Calculated properties

formula  space group  case  functional  remark  result
orthorhombic Ag3W4  Fmm2  -  revPBE  -  DOS within ~0.2 eV of EF 0.600 states/eV per atom
monoclinic Ni3Fe2Mn  P2/m  -2.25% biaxial strain in the (001) plane, other dimensions held  GGA-PBEsol  -  net magnetic moment μ 1.32 μB per atom
trigonal WTaC  P3m1  on the lattice of HfWC  PET-OMAD-S (machine-learned potential)  -  G_VRH 92.16 GPa; Hill-averaged Young's modulus 240.5 GPa; C11 362.4 GPa; C12 117.0 GPa; C13 137.4 GPa; C33 341.8 GPa
orthorhombic WTa  Cmmm  -  GGA-PBE  -  unit cell dimension a 3.239 angstrom; b-axis lattice constant 4.615 angstrom; c lattice constant 4.555 angstrom; D_calc 17.79 g cm⁻³; mean nearest-neighbor separation 2.795 angstrom; shortest Ta–neighbor distance in the first coordination shell 2.795 angstrom
Heusler MnRh2Sn  Fm-3m  -  GGA-PBE  -  DOS within ~0.2 eV of EF 0.486 states/eV per atom; average vF 4.218 10⁵ m/s; spin polarization around the Fermi energy 8.94 %; max. atomic spin moment ms 3.744 μB
orthorhombic ordered Sc0.5Al0.25In0.25N  Fmmm  -  GGA-PBE  doubtful: it includes the strain energy of another functional's geometry  ΔE vs. Pmm2 order 8.161 meV/atom
monoclinic ordered Hf0.25Ti0.75O2  Cm  +3.6% shear strain between [001] and [010]  PET-OMat-S (machine-learned potential)  -  elastic strain energy 2.606 meV/atom; shearing stress (τ) 1.790 GPa
orthorhombic Nb2SC  Imm2  -  GGA-PBE  doubtful: it includes the strain energy of another functional's geometry  formation energy per atom -0.73 eV/atom
GaAuSSe  -  two-dimensional (2D) nanosheet  DFT-LDA  -  DOS within ~0.2 eV of EF 0.566 states/eV per atom
orthorhombic ordered Sn0.5Si0.5O2  Cmmm  +1.5% biaxial strain in the (001) plane  GGA-PBE  -  elastic strain energy 4.750 meV/atom; mean in-plane normal stress in the tension-positive convention 5.239 GPa
layered hexagonal aluminum nitride  -  -  GGA-PBE  doubtful  lowest zone-center optical phonon frequency (negative if imaginary) 229.9 cm^-1
trigonal Sn2CGe  P3m1  at 8 GPa  WC  -  DOS within ~0.2 eV of EF 0.239 states/eV per atom